{"compound": "β-Si3N4", "space_group": "P6_3/m, hexagonal", "system": "silicon-site boron adjacent to nitrogen-site carbon, charge -1, spin 1/2, on the N site with 3 Si at a mean 1.73 Å, about Cs symmetry, nucleus: N with 1 B at 1.62 Å and 2 Si at 1.71 to 1.72 Å, 2.65 Å from the atom with the most spin, mean of 2 alike", "method": "PBEsol on HSE06 geometries", "a_iso(¹⁴N) [MHz]": 7.02, "dipolar hyperfine coupling T of ¹⁴N (A∥ = A_iso + 2T) [MHz]": 1.27, "e²Qq/h (¹⁴N) [MHz]": -2.32, "Voronoi spin population of the atom [electrons]": 0.023}
{"compound": "hexagonal GaN", "system": "gallium-site aluminum adjacent to the nitrogen self-interstitial, charge +2, spin 1/2, about C1 symmetry, nucleus: N with 1 N at 1.18 Å and 2 Ga at 2.06 to 2.12 Å, 1.18 Å from the atom with the most spin", "method": "DFT-HSE06", "a_iso(¹⁴N) [MHz]": 2.51, "dipolar hyperfine coupling T of ¹⁴N (A∥ = A_iso + 2T) [MHz]": 16.9, "e²Qq/h (¹⁴N) [MHz]": 4.46, "electric field gradient asymmetry parameter": 0.16, "Voronoi spin population of the atom [electrons]": 0.270, "N_s↑ − N_s↓ in the atom's PAW sphere [electrons]": 0.004}
{"compound": "BN", "space_group": "F-43m", "system": "interstitial B, charge +2, spin 1/2, about C3v symmetry, nucleus: N with 4 B at 1.50 to 1.59 Å, 2.49 Å from the atom with the most spin, mean of 3 alike", "method": "r2SCAN on HSE06 geometries", "remark": "this charge is never the stable one; in a test radical the isotropic part was over 25% off the all-electron value", "a_iso(¹⁴N) [MHz]": 10.2, "dipolar hyperfine coupling T of ¹⁴N (A∥ = A_iso + 2T) [MHz]": 1.40}
{"compound": "wurtzite AlN", "space_group": "P63mc", "system": "N on Al's site, charge +3, spin 1/2, about Cs symmetry, nucleus: N with 4 Al at 1.86 to 1.91 Å, 2.9 Å from the atom with the most spin, mean of 2 alike", "method": "PBEsol on HSE06 geometries", "a_iso(¹⁴N) [MHz]": 2.43, "dipolar hyperfine coupling T of ¹⁴N (A∥ = A_iso + 2T) [MHz]": 3.04, "e²Qq/h (¹⁴N) [MHz]": -0.14, "Voronoi spin population of the atom [electrons]": 0.056}
{"compound": "Si2N2O", "space_group": "Cmc2_1, orthorhombic", "system": "silicon-site boron adjacent to an oxygen vacancy defect, charge 0, spin 1/2, about C1 symmetry, nucleus: N with 3 Si at 1.72 to 1.73 Å, 1.73 Å from the atom with the most spin", "method": "DFT-HSE06", "a_iso(¹⁴N) [MHz]": 22.5, "dipolar hyperfine coupling T of ¹⁴N (A∥ = A_iso + 2T) [MHz]": 3.47, "e²Qq/h (¹⁴N) [MHz]": -2.13, "electric field gradient asymmetry parameter": 0.13, "Voronoi spin population of the atom [electrons]": 0.069, "N_s↑ − N_s↓ in the atom's PAW sphere [electrons]": 0.008}
{"compound": "4H-SiC", "space_group": "P6_3mc, hexagonal", "system": "carbon-site nitrogen adjacent to carbon-site phosphorus, 4H polytype, charge +1, spin 1/2, on the hexagonal site of C and the hexagonal site of C, about C1 symmetry, nucleus: N with 4 Si at 1.88 to 1.90 Å, part of the defect, 1.88 Å from the atom with the most spin", "method": "DFT-HSE06", "remark": "sensitive to the k-mesh", "a_iso(¹⁴N) [MHz]": 53.4, "dipolar hyperfine coupling T of ¹⁴N (A∥ = A_iso + 2T) [MHz]": 1.39, "e²Qq/h (¹⁴N) [MHz]": -0.75, "electric field gradient asymmetry parameter": 0.49, "Voronoi spin population of the atom [electrons]": 0.055, "N_s↑ − N_s↓ in the atom's PAW sphere [electrons]": 0.016}